When AlN (P63mc) is measured, the ionisation energy is 9.5 eV (air-exposed epitaxial film, unchanged after sputter and anneal, synchrotron ARUPS).
Task: estimate the HSE06@PBE result for a (101̄0) slab of w-AlN (10.8 Å thick film).
Answer: IP 6.5 eV